- HgGa7 (Fm-3m): HSE06 hybrid DFT formation energy 0.08 eV per atom
- Ta2Al3Sn (Fmmm): vdW-DF-cx (remark: doubtful: it includes the strain energy of another functional's geometry) formation energy 0.08 eV per atom
- Ba3FeBi2O9 (P-3m1): HSE06 hybrid DFT formation energy -1.87 eV per atom
- In4NP2As (Pmm2): r2SCAN+rVV10+SOC formation energy -0.19 eV per atom
- rhombohedral perovskite BiAlO3: WC formation energy -2.15 eV per atom
- Mo2PtCo (Pmm2): PET-OMat-S (machine-learned potential) formation energy -0.13 eV per atom
- MgHgTh2N4 (Pmm2): r2SCAN meta-GGA formation energy -1.04 eV per atom
- potassium nitrite (KNO2) (Amm2): LAK formation energy -1.02 eV per atom; vs observed: KNO2 (rhombic): formation enthalpy = -88.39 kcal/mol (298 K)
- WVS3Te (P3m1): HSE06+D3(BJ) formation energy -0.81 eV per atom
- Mg2RuCd (Imm2): r2SCAN meta-GGA formation energy 0.01 eV per atom
- ZnInGaSe3Te (P1): SevenNet-l3i5 (machine-learned potential) formation energy -0.56 eV per atom
- CdSnTe2 (R-3m): MACE-MPA-0 (machine-learned potential) formation energy -0.33 eV per atom
- TaNbMo2C3 (R3m): r2SCAN meta-GGA formation energy -0.29 eV per atom
- Ta2MnFeRu4 (I4/mmm): PET-OMat-S (machine-learned potential) formation energy -0.20 eV per atom
- aluminum monoselenide (AlSe) (P6_3/mmc): RPA@r2SCAN formation energy -0.40 eV per atom
- LiFeI4 (I-4): PET-OMat-S (machine-learned potential) formation energy -0.67 eV per atom
- WCo3In2 (P4/mmm): AM05 formation energy 0.11 eV per atom
- LiZn2AlO4 (I-42m): MACE-MPA-0 (machine-learned potential) formation energy -2.21 eV per atom
- Cu2SnSiAs4 (I-42m): DFT-LDA formation energy 0.02 eV per atom
- Y4Ir2AgAuC2 (I4/mmm): MACE-MPA-0 (machine-learned potential) formation energy -0.63 eV per atom
- Ni4PtAl5 (P4/mmm): WC (remark: doubtful: it includes the strain energy of another functional's geometry) formation energy -0.72 eV per atom
- full-Heusler Sr2AuBi: TM formation energy -0.79 eV per atom
- HfZrSbP (R3m): PET-OMat-S (machine-learned potential) formation energy -1.01 eV per atom
- ScTlGeCl6 (P312): DFT-LDA formation energy -1.61 eV per atom
- Ta6Cr2FeCo3 (Immm): HSE06 hybrid DFT formation energy -0.04 eV per atom
- TaAlSi (Fdd2): DFT-LDA formation energy -0.41 eV per atom
- LaCuSeTe (R-3m): HSE06 hybrid DFT formation energy -1.35 eV per atom
- WMo4C5 (P-6m2): HSE06 hybrid DFT (remark: doubtful: it includes the strain energy of another functional's geometry) formation energy -0.19 eV per atom
- InAl2B2As5 (Imm2): DFT (PBEsol) formation energy -0.06 eV per atom
- NaSc2NbO6 (R3): r2SCAN meta-GGA formation energy -3.26 eV per atom
- IrCu3 (Pmm2): rMS-RPBEl (remark: doubtful: it includes the strain energy of another functional's geometry) formation energy 0.11 eV per atom
- SnSi3O8 (P3): r2SCAN meta-GGA formation energy -2.59 eV per atom